Simulation summary

compound & symmetry & system & method & remark & result \\
\hline
amorphous 2:2:1 indium-gallium-zinc oxide & - & O atom (bonded to 1 In and 3 Ga; to 3 Ga without the defect; 3.69 Å from the defect) at interstitial H (charge -1; as H on metal; nearest metals Ga at 1.6 Å, In at 1.9 Å, Ga at 2.7 Å, Zn at 3.1 Å and Ga at 3.2 Å) & LAK on r2SCAN geometries & such values missed their lab check; a learned potential made the glass; usually not the lowest form at this charge & ¹⁷O quadrupole coupling constant (C_Q) 2.13 MHz \\
the reaction HCOOH* → COOH* + H* on Mo(110) precovered with 6.2 O per nm² & - & 1.12 nm² cell & harmonic transition-state theory on r2SCAN+rVV10//rev-vdW-DF2 & the same calculation in rev-vdW-DF2 missed its lab check on clean surfaces' barriers; the barrier may be too high, as the path starts above the reactants' lowest state; the layer rearranges into a higher form than its reference, and a lower one may exist; any barrier to entering the layer is left out & decadic logarithm of the reactive sticking coefficient at 300 °C in the absence of blocking by the layer 0.0 \\
gas-phase insertion reaction of SiH$_2$ with Ta(CH$_3$)$_3$Cl$_2$ giving Ta(SiH$_2$CH$_3$)(CH$_3$)$_2$Cl$_2$ & - & - & PBE0-D3(BJ)//ωB97X-D3(BJ) & the same calculation in ωB97M-V missed its lab check on activation energies; a lower saddle may exist & activation enthalpy at 298 K relative to the separated reactants on the singlet surface 5.3 kJ mol⁻¹ \\
SiH4 adsorbed on bare W(110) & - & coverage 0.88 per nm², intact & vdW-DF2 & partly dissociated, with a bond stretched by over 18%; at best metastable, as a reacted form is lower in r2SCAN+rVV10 & d$_{min}$(Si_ads-W_surf) 2.58 Å \\
β-gallium sesquioxide & - & carbon diffusing interstitially, path: the lowest for long-range travel along one line, charge +4 & r2SCAN & not checked against measurements & E$_{mig}$ 1.42 eV \\
gas-phase dissociation AlCl2(OPh)⁺ → AlCl2⁺ + OPh & - & - & ωB97M-V//ωB97X-D3(BJ) & not checked against measurements & dissociation energy (T = 0 K) 3.62 eV \\
freestanding (111)-oriented film of cubic ZrO$_2$ (P$\bar{4}$3m, 5 cation layers thick) & - & at -3% biaxial strain, bare, held to its symmetry & r2SCAN on r2SCAN+rVV10 geometries & not checked against measurements & bulk energy difference ΔE (equally strained parent crystal minus unstrained monoclinic P21/c) 167.7 meV per cation \\
gas-phase reaction vtms → SiH(CH3)3 + C2H2 & - & vtms: vinyltrimethylsilane, SiC5H12 & r2SCAN-D4//PBE0-D3(BJ) & the same calculation in ωB97M-V missed its lab check on main-group barriers & ΔH‡ at 298 K for one step 356.0 kJ mol⁻¹ \\
conversion of CH$_3$C(O)OOH and SiHF$_2$(SiH$_3$) to CH$_3$COOH and SiF$_2$(OH)(SiH$_3$) in an aqueous medium & - & undissociated molecules at 1 mol/L in pure water, no explicit solvent & ωB97M-V/C-PCM//B3LYP-D4 & checked against only a few measurements & Gibbs free energy change for the reaction at 25 °C -454.2 kJ mol⁻¹ \\
a-Al$_2$O$_3$ (F coverage: 7.2 nm⁻²) & - & MoOCl4 adsorbed, 1.11 nm² cell, gas at 10 Pa & transition-state theory on rev-vdW-DF2//r2SCAN+rVV10 & not checked against measurements; includes a rearrangement of the surface; one patch of a glass that a learned potential made; the slab has a lower form & log10 of the equilibrium fractional coverage by the intact molecule at 250 °C, ignoring reactions -3.8 \\
indium gallium zinc oxide & P2/m & antimony incorporated on the gallium sublattice (Sb$_\text{Ga}$), Ga and Zn ordered in rows, charge +1, spin 1/2, about Cs symmetry, nucleus: In with 6 O at 2.15 to 2.27 Å, 3.78 Å from the atom with the most spin & HSE06 & this charge is never the stable one; the isotropic part lacks core polarization & isotropic hyperfine coupling constant a$_{iso}$ for ¹¹⁵In 67.2 MHz; axial hyperfine parameter b for indium-115 (with A∥ = a + 2b) 2.44 MHz \\
reaction Ru(cod)(CO)3* → Ru(CO)3* + cod* on Ru(0001) & - & cod: 1,5-cyclooctadiene & rev-vdW-DF2 & - & Ru-C bond length in the transition state (breaking bond) 3.17 Å; magnitude of the imaginary frequency at the transition state in the rigid-slab approximation 35 cm^-1; net Bader charge of the adsorbate at the transition state -1.41 e; zero-point energy correction to the forward activation energy -0.14 eV \\
all-amorphous Al$_2$O$_3$-on-InGaZnO$_4$ stack & - & O atom (bonded to 1 Ga at 1.92 Å, 2 Zn at 1.99 to 2.17 Å and 1 In at 2.29 Å; 2.4 Å from the defect's centre; 5.0 Å into the amorphous InGaZnO4 from the interface) at an O vacancy (charge +2; 6.4 Å into the amorphous InGaZnO4 from the interface) in a stack & HSE06 ΔSCF & atoms' shifts narrowly missed their lab check; one small model of the interface; includes a wider rearrangement of the stack; atoms move off their sites; the defect has rebonded away from its first site & O 1s BE shift vs. the same atom without the defect 1.20 eV \\
stack of α-In2Se3 (fourfold side down), α-In2Se3 (fourfold side down) and α-In2Se3 (fourfold side up) (bottom to top) in AbBcA CaAbC BaCcB stacking & - & sites lettered from the bottom, anions in capitals & LDA & not checked against measurements; rough, as the gap is nearly or fully closed & separation of the closest atomic planes of layers 1 and 2 (numbered bottom to top) 2.911 Å; separation of the closest atomic planes of layers 2 and 3 (numbered bottom to top) 2.758 Å \\
zinc blende AlN with compensating vacancies on 4.17% of the cation sites and compensating vacancies on 4.17% of the N sites & - & stress-free, Al46N46 cell & HSE06 on r2SCAN+rVV10 geometries & not checked against measurements & ΔE vs. wurtzite (B4) 90.8 meV per formula unit \\
one S atom on free-standing graphene with a six-atom hole (one ring) whose 6 rim atoms are replaced by O & - & at the transition state for passing through & r2SCAN+rVV10 & - & guest harmonic frequency ω (highest mode, sheet held rigid) 157 cm^-1; 2nd highest harmonic vibrational frequency of the guest (sheet fixed) 156 cm^-1 \\
Mo(110) (bare) against a-Si$_3$N$_4$ terminated by NH$_2$ at 4.3 per nm² and NH at 4.3 per nm² & - & initial uptake of Mo(CO)6 after the inhibitor 1-octanethiol (100 Pa; a full layer wherever it stays), precursor at 10 Pa & transition-state theory on optB88-vdW//r2SCAN+rVV10 (no better than guessing on published processes) & r2SCAN+rVV10 missed its lab check on sticking probabilities; first steps on ideal surfaces, not a film's selectivity; one patch of a glass that a learned potential made; the slab has a lower form; this approach missed its lab check on selectivity; uptake on Mo(110) is rough & log10 uptake rate on Mo(110) minus log10 uptake rate on Si$_3$N$_4$ at 150 °C -38.2; log10 uptake rate on Mo(110) minus log10 uptake rate on Si$_3$N$_4$ at 250 °C -31.6; log10 uptake rate on Mo(110) minus log10 uptake rate on Si$_3$N$_4$ at 350 °C -27.0 \\
β-Si3N4(0001) with 6.0 OH and 6.0 NH per nm² & - & reaction O-H* + Ru(tmm)(CO)3 → O-Ru(CO)3(tmm·H)* (Ru(tmm)(CO)3 = tricarbonyl(trimethylenemethane)ruthenium) at a full inhibitor layer of (dimethylamino)trimethylsilane (bound by SiMe3(NMe2) + H* → SiC3H9* + C2H7N; 2.0 per nm²), less one molecule per cell,, 1.50 nm² cell & r2SCAN+rVV10 & the slab has a lower form & transition-state Bader charge of the reacting O atom -1.53 e; transition-state Bader charge of the reacting H atom 0.22 e; transition-state Bader charge of the reacting Ru atom 0.98 e; transition-state Bader charge of the reacting C atom -0.19 e \\
isolated Li atom on suspended defect-free single-layer h-BN, strained 2% biaxially in tension & - & where it lands, in a periodic sheet of 72 atoms & HSE06+rVV10 on r2SCAN+rVV10 geometries & - & HOMO energy referenced to vacuum at the atom-bearing face -3.08 eV; E$_{LUMO}$ − E$_{vac}$ (atom side) -1.74 eV \\
MoO(HCl)N on β-Mo$_2$N(001) with both Mo and N atoms in the terminating layer & - & - & r2SCAN+rVV10//rev-vdW-DF2 & the same calculation in rev-vdW-DF2 missed its lab check; some starts fell apart, so it may be short-lived & formation energy with Mo(s), HCl(g), NH$_3$(g), H$_2$O(g) and H$_2$(g) as reference species -0.87 eV \\
I replacing one Si atom at a depth of 3.1 Å in Ni-terminated δ-Ni$_2$Si(100) & - & axes b < a < c & rev-vdW-DF2 & metastable, as a structure with a displaced host atom lies lower & height h of I above the top atoms of the bare surface -2.91 Å; off-centre displacement of the iodine atom 0.17 Å; I–Ni NN distance 2.42 Å; Bader charge on I 0.03 e; largest atomic displacement in the host lattice 0.41 Å \\
gas-phase reaction NbF4(SH) → NbF4 + SH & - & - & a collision-limit estimate on PBE0-D3(BJ) & not checked against measurements & upper-bound log10 k(p→∞) at 200 °C, with k in s⁻¹ -11.8; upper-bound log10 k(p→∞) at 300 °C, with k in s⁻¹ -6.6; upper-bound log10 k(p→∞) at 400 °C, with k in s⁻¹ -3.0 \\
zinc blende Ge$_{0.5}$Si$_{0.5}$ & - & copper interstitial defect (Cu$_\text{i}$), with the pure elements as reservoirs & HSE06 & a lower state may be missing; not checked against measurements & defect formation energy at mid-gap 1.56 eV; thermodynamically stable charge state at E$_F$ = E$_{VBM}$ + E$_g$/2 1 e; defect formation energy ΔH$_D$,q (q = +1, E$_F$ = E$_V$) 1.02 eV; defect formation energy ΔH$_D$,q (q = 0, E$_F$ = E$_V$) 1.93 eV \\
m-hafnium(IV) oxide & - & arsenic incorporated on the hafnium sublattice (As$_\text{Hf}$), charge -1 & HSE06 & - & on-site IFC of As (softest axis) 18.8 eV/Å²; As self-force constant in the principal direction of intermediate stiffness 21.7 eV/Å²; largest eigenvalue of the on-site force-constant matrix of As 25.6 eV/Å² \\
In-Ga-O in the amorphous phase (In:Ga at. ratio 1:1) & - & O atom (bonded to 2 In and 1 Ga; to 3 In and 1 Ga without the defect; 3.80 Å from the defect) at interstitial H (charge -1; as a hydroxyl; nearest metals Ga at 2.5 Å, Ga at 2.5 Å, Ga at 2.5 Å, In at 2.5 Å and Ga at 3.1 Å) & r2SCAN & not checked against measurements; a learned potential made the glass; metals trap two of the electrons, and in HSE06 such forms are almost never as stable as charge +1; includes a lasting rearrangement of the glass; without the cell's charged background, about 0.2 eV higher per unit of positive charge; with the core hole its sign may differ & initial-state O 1s core-level shift (CLS) from the mean O binding energy in the defect-free film -0.41 eV; change in the atom's initial-state O 1s binding energy on introducing the defect -0.08 eV \\
the aqueous equilibrium [CrO2(O2)(OH)]⁻ + H2O2 ⇌ [CrO(O2)2(OH)]⁻ + H2O & - & ligand, in any protonation state: peroxide & r2SCAN-D4/SMD//B3LYP-D4 with 12 explicit outer waters & not checked against measurements, and ωB97M-V/SMD's mean absolute error on binding constants is 1.8 log units & log K at 25 °C 5.6 \\
COH(ads) on Si-terminated MoSi$_2$(112), tetragonal phase & - & - & optB88-vdW//rev-vdW-DF2 & the same calculation in rev-vdW-DF2 missed its lab check & formation energy E$_f$ with respect to gaseous CH$_4$, H$_2$O and H$_2$ 1.83 eV \\
aqueous-phase hydrolysis of the Si-O linkage by H$_3$O⁺ in the Si(OSiH$_3$)$_2$(OH)-OSiH$_3$ cluster representing SiO$_2$ & - & 3 further explicit waters, etchant at 1 mol/L, associative path & ωB97M-V/SMD//B3LYP-D4 & this method missed its lab check; in ωB97M-V/SMD it lies below a neighboring minimum, so is no barrier from that side; probably too high, as the hydronium must stay beside the bond & ΔG of TS2 vs. separated reactants (H transfer, 25 °C) 83.6 kJ mol⁻¹ \\
missing oxygen atom in amorphous In-Ga-Zn oxide with In, Ga and Zn in the atomic ratio 2:1:3 & - & 162-atom sample no. 6, Fermi level at the conduction band minimum, against ½O2 & r2SCAN & a learned potential made the glass; not checked against measurements & E$_f$ + E$_m$ (lowest formation energy, long-range migration barrier), q = +2 2.78 eV \\
reaction Si(CH3)3(OC(CF3)(CHC(CF3)(O)))* → hfac* + Si(CH3)3* on Ir(111) & - & hfac: hexafluoroacetylacetonate & r2SCAN+rVV10//rev-vdW-DF2 & the same calculation in rev-vdW-DF2 missed its lab check & energy barrier for the surface reaction from the adsorbed initial state 1.26 eV; transition-state energy referenced to the vapor-phase reactant -1.55 eV \\
Na adatom on free-standing 1H-MoS$_2$ monolayer with a Mo monovacancy & - & - & r2SCAN+rVV10 & this method missed its lab check & binding energy at the global-minimum site with respect to the free atom, positive if bound 3.24 eV; transition-state energy relative to the isolated atom, for passage through the sheet -2.20 eV; lowest-energy-site energy with respect to bulk sodium -2.10 eV; energy of the penetration transition state referenced to bulk Na -1.07 eV; most favorable site energy, adatom on the perfect sheet as reference -1.74 eV; energy at the through-sheet saddle point with respect to an adatom on the defect-free sheet -0.71 eV \\
clean Pt(111) surface & - & reaction Hf(NMe2)4 → C8H23HfN4* + H* (by C-H scission; Hf(NMe2)4 = tetrakis(dimethylamido)hafnium) at a full inhibitor layer of ethanol (bound by EtOH → C2H5O* + ½ H2; 4.2 per nm²), 1.67 nm² cell & optB88-vdW//r2SCAN+rVV10 & not checked against measurements; from a constrained structure, not a true saddle; the reference layer relaxed to a lower form & transition-state level, with the zero of energy at the separated reactants -0.82 eV; transition-state destabilization by the inhibitor (positive if raised), inhibited minus uninhibited surface at their respective best sites 2.09 eV \\